{"formula": "ordered Sn0.5Ge0.5O2", "sg": "Pnc2, #30", "xc": "revTPSS", "electron effective mass [m_e]": 0.18}
{"formula": "thortveitite-type Mg2As2O7", "sg": "C2/m", "case": "+1% uniaxial strain along [100]", "xc": "WC", "electron effective mass [m_e]": 0.39}
{"formula": "Li5O5Ta", "sg": "C2/m, #12", "case": "uniaxially strained by -1.6% along [100]", "xc": "DFT-PBE", "electron effective mass [m_e]": 0.96}
{"formula": "BiSbSnTe4", "case": "2D sheet, in-plane strain: -3%, biaxial", "xc": "PW91", "electron effective mass [m_e]": 0.11}
{"formula": "demicheleite-(Cl) (bismuth sulfide chloride)", "sg": "Pnma, #62", "case": "external pressure of 1.5 GPa", "xc": "PBE+D3(BJ)", "electron effective mass [m_e]": 0.92}
{"formula": "BiKO6Zr2", "sg": "Pmm2, #25", "xc": "DFT-PBE", "remark": "doubtful", "electron effective mass [m_e]": 1.33}
{"formula": "Ba2YInSe5", "sg": "Cmc21", "xc": "DFT (r2SCAN)", "electron effective mass [m_e]": 0.24}
{"formula": "Bi4Pb7Se13", "sg": "C2/m, #12", "case": "uniaxially strained by -1% along [100]", "xc": "DFT-PBEsol", "electron effective mass [m_e]": 0.14}
{"formula": "GeO3Zn2", "sg": "P3m1, #156", "xc": "LDA (VWN)", "electron effective mass [m_e]": 0.27}
{"formula": "ordered CdS0.5Se0.5", "sg": "R3m, #160", "xc": "DFT-PBEsol", "electron effective mass [m_e]": 0.08}
{"formula": "BaIn2O5Sr", "sg": "Cc, #9", "case": "uniaxially strained by +1% along [100]", "xc": "DFT-PBE", "electron effective mass [m_e]": 0.27}
{"formula": "ordered Ge1.5Si1.5N4", "sg": "C2, #5", "case": "(010) biaxial strain, ε = +2%", "xc": "LAK", "electron effective mass [m_e]": 0.34}
{"formula": "ordered AlSb0.5As0.5", "sg": "P-4m2, #115", "xc": "DFT (LDA)", "electron effective mass [m_e]": 0.14}
{"formula": "ordered Hf0.25Zr0.75O2", "sg": "Immm, #71", "xc": "DFT (r2SCAN)", "remark": "doubtful", "electron effective mass [m_e]": 0.85}
{"formula": "cubic LAO", "case": "(001) biaxial strain, ε = +0.8%", "xc": "r2SCAN+rVV10", "electron effective mass [m_e]": 0.53}
{"formula": "Br6GeK2", "sg": "P2_1/c, #14", "xc": "DFT (r2SCAN)", "electron effective mass [m_e]": 0.56}
{"formula": "AgBiCl4", "sg": "C2/m, #12", "xc": "PBE+D3(BJ)", "electron effective mass [m_e]": 0.76}
{"formula": "CrMoO6", "sg": "P2_1/m, #11", "xc": "rev-vdW-DF2", "electron effective mass [m_e]": 1.62}
{"formula": "B3 zinc(II) oxide", "xc": "DFT (LDA)", "electron effective mass [m_e]": 0.12, "experiment": "ZnO (phase not stated): electron mass 0.275 m_e (6 K, cyclotron resonance)"}
{"formula": "Cd4P6ICl", "sg": "C2", "xc": "DFT-PBE", "electron effective mass [m_e]": 0.32}
{"formula": "Al3GaIn2N6", "sg": "Cm, #8", "case": "(001) biaxial strain, ε = -1.5%", "xc": "DFT-PBEsol", "electron effective mass [m_e]": 0.20}
{"formula": "Cs2LiInCl6", "sg": "R-3m", "xc": "DFT-PBEsol", "electron effective mass [m_e]": 0.72}
{"formula": "CdHgS4Zn2", "sg": "P3m1, #156", "case": "+3% (0001) biaxial strain, out-of-plane dimension fixed", "xc": "DFT (r2SCAN)", "electron effective mass [m_e]": 0.13}
{"formula": "strontium lanthanum gallate", "sg": "I4mm, #107", "case": "(110) biaxial strain, ε = -0.75%", "xc": "vdW-DF-cx", "electron effective mass [m_e]": 0.73}
{"formula": "AlBrPRb", "sg": "Cc, #9", "case": "(100) biaxial strain, ε = +1%", "xc": "DFT (r2SCAN)", "electron effective mass [m_e]": 0.31}
{"formula": "GaInN3Sc", "sg": "P3m1, #156", "case": "-2.4% (10-10) biaxial strain, out-of-plane dimension fixed", "xc": "WC", "electron effective mass [m_e]": 0.41}
{"formula": "germanium monotelluride", "sg": "P6_3/mmc, #194", "case": "cell parameters taken from SnTe", "xc": "DFT-PBEsol", "electron effective mass [m_e]": 0.12}
{"formula": "ordered Sn0.5Si0.5O2", "sg": "P-6m2, #187", "xc": "DFT (r2SCAN)", "electron effective mass [m_e]": 0.58}
{"formula": "AlGa2O6Sc", "sg": "R-3, #148", "xc": "DFT-PBEsol", "electron effective mass [m_e]": 0.39}
{"formula": "KTO", "sg": "Pm-3m, #221", "case": "(001) biaxial strain, ε = -1%", "xc": "DFT-PBE", "electron effective mass [m_e]": 0.40, "experiment": "KTaO3 (Pm-3m): electron mass 0.5 m_e (density-of-states, degenerate n-type, Schottky barrier tunnelling)"}
{"formula": "Bi2ScAlO6", "sg": "P4/mmm", "case": "at 16 GPa", "xc": "TPSS", "electron effective mass [m_e]": 0.16}
{"formula": "BaCaHf2O6", "sg": "Imm2, #44", "xc": "DFT-PBEsol", "electron effective mass [m_e]": 0.80}